Task: estimate the PBEsol at r2SCAN's lattice result for Ag on Zn's site next to Si on Zn's site in wurtzite ZnO (P63mc) (charge +1, C1 symmetry).
Answer: mean separation of the defect's silicon atom from 4 neighbouring oxygen atoms 1.669 Å

Q: What does r2SCAN give for the Si–vacancy complex (SiIn–VO) in bixbyite In2O3 (q = +3, point group C1)?
A: The mean separation of the defect's silicon atom from 4 neighbouring oxygen atoms is 1.677 Å and the net spin magnetic moment is 0 μB.